When an O atom (bonded to 3 Ga; 2.68 Å from the defect) at interstitial H (charge -1; as H on metal; nearest metals Ga at 1.6 Å, In at 2.3 Å, Zn at 2.7 Å, Ga at 3.0 Å and Ga at 3.0 Å) in underdense amorphous InGaZnO4 of density 4.75 g/cm³ is calculated with r²SCAN (remark: such values missed their lab check; a learned potential made the glass; usually not the lowest form at this charge; includes a lasting rearrangement of the glass), the quadrupole coupling C_Q of ¹⁷O is 3.01 MHz and the field-gradient asymmetry η is 0.74.